| Crystal | Case | Method | Remark | Effective attempt frequency ν* (Vineyard) for migration across [010] [THz] | Modulus of the imaginary normal-mode frequency at the saddle-point configuration, across [010] [THz] |
|---|---|---|---|---|---|
| the Ni adatom on Ni/Si-terminated δ-Ni2Si(101) | ideal cut, lowest-energy termination | r²SCAN | not checked against measurements; a lower path may exist; may include the magnetism of the slab's underside; uses lower magnetic states in which it wasn't relaxed | 12 | 3.4 |